Calculated properties

When LaMn₂GeSi in I4mm, tetragonal (+1.5% biaxial strain in the (001) plane) is calculated with MS-PBEl, the calculated energy band gap is 0.0 eV.

When AuAgCo₂In₂ in P3m1, trigonal is calculated with PBEsol+DMFT, the calculated energy band gap is 0.0 eV.

When C4H6As10 in P21/c (at 1 GPa) is calculated with r2SCAN+D3(BJ), the calculated energy band gap is 0.2 eV.

When Ti₂RuNiBi₂ in I4̄2d, tetragonal (on the lattice of Ti2RuNiSb2) is calculated with HSE12s, the calculated energy band gap is 0.5 eV.

When In₂Si₂O₇ in P2₁/m, monoclinic (+1.5% uniaxial strain along [100]) is calculated with optB88-vdW, the calculated energy band gap is 2.3 eV.

When Au₄Ag₃ in Immm, orthorhombic is calculated with HSE06, the calculated energy band gap is 0.0 eV.

When NiGe in C2/m, monoclinic (+1.5% biaxial strain in the (001) plane) is calculated with r2SCAN+rVV10, the calculated energy band gap is 0.0 eV.

We ran r2SCAN+D3(BJ)-ATM on Ta₆WPd in I4/mmm, tetragonal and found that its calculated energy band gap is 0.0 eV.